Simulation summary

- BaNi2Ge2 (Pnma), dilute Ga solute: r2SCAN (remark: it replaces Ge; with a chemical potential of -0.98 eV for the replaced atom) heat of solution from its element -0.71 eV
- spinel Sc2CdSe4, V_Sc defect, at the defect's most favorable μ limit: r2SCAN+rVV10 with HSE06 band edges (remark: further charges may be stable) formation energy with Fermi level in mid gap 2.73 eV